Sr$_2$Pd$_3$InGe$_4$ (P-4m2, no. 115); DFT (r2SCAN); cell volume per atom: 21 Å³/atom
Na$_3$LiAg$_4$F$_8$ (C2/m, no. 12); hybrid DFT (HSE06); computed band gap: 3.2 eV